r2SCAN ΔSCF on r2SCAN+rVV10 geometries gives a Zr atom (bonded to 4 Cl, and to Co and 2 Si of the surface) of intact adsorbed ZrCl4 on adsorbate-free CoSi2(111) cut to expose an intact Si-Co-Si sandwich layer (coverage 0.91 per nm²) (remark: its lab check passed, but had no case like this; its calibration, in a metal, may not carry over; at best metastable, as a reacted form is lower; less sure for a transition metal in a compound) an EB(Zr 3d5/2) (EF = 0, calibrated to one experimental line) of 180.74 eV. ωB97M-V//PBE0-D3(BJ) gives gaseous Ru(nacnac)2 (nacnac: N,N'-dimethyl-2,4-pentanediiminato) (remark: a ground state's spin is unsure) a singlet → triplet spin-state energy ΔE of 11.2 kJ/mol. RPBE//r2SCAN+rVV10 gives the reaction O-SiH2I* + H → O-SiHI* + H2 (hydrogen abstraction by a radical; following O-H* + SiH2I2 → O-SiH2I* + HI; the grafted Si is bonded to one O of the surface) on OH-terminated α-cristobalite SiO2(101) with 4.9 OH nm⁻² as single silanols (1.63 nm² cell) (remark: not checked against measurements; no saddle was found) an overall energy barrier including desorption (largest rise from any state to a subsequent one) of 0.00 eV. harmonic transition-state theory on rev-vdW-DF2 predicts that the reaction Hf(HN(CH3)2)(NH)* → Hf(NH)* + HN(CH3)2* on Hf/N-terminated HfN(100) (remark: this method missed its lab check on barriers; the program warned about an electronic state) has a log10 k_fwd (s⁻¹) at 200 °C of 4.1, a log10 k_fwd (s⁻¹) at 300 °C of 5.6, a log10 k_fwd (s⁻¹) at 400 °C of 6.7 and a base-10 logarithm of the per-site reverse rate constant in s⁻¹ at 300 °C and unit coverages of 6.9. DFT (r2SCAN) gives a Zn atom (bonded to 4 O; 3.62 Å from the defect) at an O vacancy holding one H (charge +1; as H on metal; the missing O was bonded to 1 In, 1 Ga and 2 Zn; nearest metals Ga at 1.8 Å, Zn at 1.9 Å, In at 2.4 Å, Zn at 2.6 Å and Ga at 3.6 Å) in amorphous indium gallium zinc oxide with an atomic ratio of In:Ga:Zn = 1:3:2 (remark: such values missed their lab check; a learned potential made the glass) a zinc-67 quadrupolar coupling C_Q of 17.6 MHz and a η (EFG) of 0.67. PBE0-D3(BJ)/SMD//B3LYP-D4 gives Si-O bond breaking by H3PO4(aq) in SiO2 modeled as a Si(OH)3-OSiH3 cluster (3 further explicit waters, etchant at 1 mol/L, associative path) (remark: this method missed its lab check; the change with temperature is unreliable) a lg(k/s⁻¹) per bond from Eyring theory at 80 °C and c(etchant) = 1 mol/L of 1.0 and a lg(k/s⁻¹) per bond from Eyring theory at 160 °C and c(etchant) = 1 mol/L of 1.1. harmonic transition-state theory on rev-vdW-DF2 gives the reaction CH3CH2CH2CH* → CH3CH2CH2C* + H* on Si-terminated HfSi(210) (axes b < c < a) (remark: this method missed its lab check on barriers) a log10 k_fwd (s⁻¹) at 200 °C of 3.0, a log10 k_fwd (s⁻¹) at 300 °C of 4.9, a log10 k_fwd (s⁻¹) at 400 °C of 6.1 and a base-10 logarithm of the per-site reverse rate constant in s⁻¹ at 300 °C and unit coverages of 7.1. HSE06 on r2SCAN geometries gives slip by 1/2[1-10] on (111) in GaN (F-43m) (in the glide set) (remark: not checked against measurements; the cell has little or no gap) an unstable stacking-fault energy, relaxed only along the normal of 7119 mJ/m².